Simulation summary

Formula; Space group; System; Method; Remark; Result
SnSb2O6; C2/c; (001) biaxial strain, ε = -1.6%; DFT-r2SCAN; -; "energy relative to the unstrained cell 5.400 meV/atom; mean in-plane stress, positive in tension -4.004 GPa"
ordered Sn0.5Ge0.5S0.5Se0.5; P2_1/m; (001) biaxial strain, ε = +1%; rev-vdW-DF2; -; "energy relative to the unstrained cell 1.166 meV/atom; mean in-plane stress, positive in tension 0.858 GPa"
α-TeO2; P41212; -2% uniaxial strain along [001]; SevenNet-0 (machine-learned potential); -; "energy relative to the unstrained cell 1.081 meV/atom; uniaxial stress, positive in tension -1.139 GPa"
ThCr2Si2-type SmCo2P2; -; -1.6% [001] uniaxial strain; SevenNet-0 (machine-learned potential); -; "energy relative to the unstrained cell 1.071 meV/atom; uniaxial stress, positive in tension -1.556 GPa"
ordered In0.5Al0.5P; P-4m2; +1% [001] uniaxial strain; DFT-r2SCAN; -; "energy relative to the unstrained cell 0.536 meV/atom; uniaxial stress, positive in tension 0.766 GPa"
Mo4Ru6CoNi; Cm; -1.5% [001] uniaxial strain; PET-OMAD-S (machine-learned potential); -; "energy relative to the unstrained cell 2.270 meV/atom; uniaxial stress, positive in tension -3.633 GPa"
Sr3Sb2O8; R-3m; (0001) biaxial strain, ε = -2%; DFT-PBEsol; -; "energy relative to the unstrained cell 5.086 meV/atom; mean in-plane stress, positive in tension -2.483 GPa"
LiNbCoAl; F-43m; -0.8% [110] uniaxial strain; PET-OMat-S (machine-learned potential); -; "energy relative to the unstrained cell 0.649 meV/atom; uniaxial stress, positive in tension -1.892 GPa"
KNbO3; Pm-3m; +3% uniaxial strain along [001]; vdW-DF-C09; -; "energy relative to the unstrained cell 12.84 meV/atom; uniaxial stress, positive in tension 10.43 GPa"
Cs2TcF6; P-3m1; strained +0.75% in shear between [1-100] and [0001]; DFT-PBEsol; -; "energy relative to the unstrained cell 0.034 meV/atom; shear stress 0.074 GPa"
TiPt2S3Se3; P3m1; +1.6% (0001) biaxial strain, out-of-plane dimension fixed; r2SCAN+D3(BJ); -; "energy relative to the unstrained cell 6.191 meV/atom; mean in-plane stress, positive in tension 3.087 GPa"
Fe3Sn2; R-3m; (0001) biaxial strain, ε = -3%; DFT-PBEsol; doubtful; energy relative to the unstrained cell 30.18 meV/atom